Calculated properties

moly disilicide (MoSi2) [I4/mmm], randomly distributed H interstitials, 12.2 for every 100 atomic sites of the perfect crystal | GGA-PBEsol | shortest H–H distance: 2.04 Å | smallest separation between any hydrogen atom and its nearest molybdenum neighbour: 1.82 Å | smallest separation between any hydrogen atom and its nearest silicon neighbour: 1.71 Å | shortest Mo–Mo distance: 3.17 Å | smallest separation between any molybdenum atom and its nearest silicon neighbour: 2.46 Å | shortest Si–Si distance: 2.43 Å
tantalum(III) nitride (TaN) [Fm-3m], H randomly substituted for N, 2.9 defects per 100 lattice sites, i.e. 6% of the N sublattice | GGA-PBEsol (remark: the perfect host distorts too) | shortest H–H distance: 3.01 Å | smallest separation between any hydrogen atom and its nearest nitrogen neighbour: 2.96 Å | smallest separation between any hydrogen atom and its nearest tantalum neighbour: 2.00 Å | shortest N–N distance: 2.75 Å | smallest separation between any nitrogen atom and its nearest tantalum neighbour: 2.12 Å | shortest Ta–Ta distance: 2.77 Å